{"formula": "bare Si0.5Ge0.5(100), with buckled dimers (p(2×2))", "case": "Cl atom (bonded to Ge of the surface) of reacted ClF3 (split into Cl (on Ge) and 3 × F (on Si)), coverage 0.82 per nm²", "xc": "PBEsol ΔSCF on r²SCAN+rVV10 geometries", "remark": "not checked against measurements; one random arrangement of the alloy; other products may be lower", "shift in Cl 2p3/2 core ionisation energy relative to chlorine attached to 3 F in ClF3 gas [eV]": -9.37}
{"formula": "clean AlN(10-10) surface", "case": "reaction AsH3(g) → AsH2* + H* (dissociative adsorption; AsH2 goes to the Al atom and H to the N atom) at two bonded surface atoms (bare Al and bare N), periodic cell with a 1.23 nm² cross section", "xc": "r²SCAN+rVV10", "TS bond length of the new As-Al bond [Å]": 2.55, "TS bond length of the new H-N bond [Å]": 1.69, "TS bond length of the scissile As-H bond [Å]": 1.63, "lower limit of the transition-state imaginary vibrational frequency [cm^-1]": 980}